DFT (LDA) gives Zn<sub>6</sub>Se<sub>5</sub>S (P31m, No. 157) (remark: doubtful: it includes the strain energy of another functional's geometry) an energy relative to the composition-weighted average of ZnS and ZnSe in their P63mc forms of 3.542 meV per atom.